Simulation summary

With DFT (r2SCAN), we obtain for an O atom (bonded to 1 In, 1 Ga and 2 Zn; 2.64 Å from the defect) at an O vacancy holding two H (charge +2; as one H on metal and a hydroxyl; the missing O was bonded to 2 In and 1 Zn; nearest metals In at 2.1 Å, In at 2.1 Å, Zn at 2.6 Å, Zn at 3.6 Å and Zn at 3.6 Å) in low-density a-InGaZnO₄ model with ρ = 5.53 g·cm⁻³ (remark: not checked against measurements; a learned potential made the glass; without the cell's charged background, about 0.2 eV higher per unit of positive charge; with the core hole its sign may differ) an O 1s binding energy shift without final-state effects, relative to the O average in the defect-free film of 0.81 eV and an initial-state O 1s core-level shift (CLS) from the same atom's binding energy in the pristine structure of 0.73 eV.